- unterminated amorphous InGaZnO4, one impact of a neutral 25 eV Cl atom, incidence along the surface normal, lateral distance 0.86 Å to the O atom 2.0 Å below the top and 1.02 Å to the Zn atom 2.0 Å below the top, slab temperature 0 K: r2SCAN molecular dynamics (remark: one trajectory, not a mean; a learned potential made the glass) largest recoil energy imparted to any one indium atom of the target 1.31 eV, largest recoil energy imparted to any one gallium atom of the target 1.62 eV, largest recoil energy imparted to any one zinc atom of the target 9.62 eV